DFT results

r2SCAN+rVV10 predicts that a top Hf atom (originally bonded to 6 O) carrying 2 dmae (the surface has 2 H on its O atoms; dmae = 2-dimethylaminoethoxide) on pristine monoclinic HfO$_2$($\bar{1}$11) (1.31 nm^2 surface supercell) (remark: a state may be metastable; crowded by its periodic images) has an atoms-in-molecules (AIM) Bader charge of Hf of 2.75 e, an overall QTAIM (Bader) charge of the ligands of -1.27 e, a Δz of the Hf atom (positive outward) of 0.14 Å, a shortest hafnium–surface bond length of 2.11 Å and a number of surface bonds retained by the Hf atom of 5.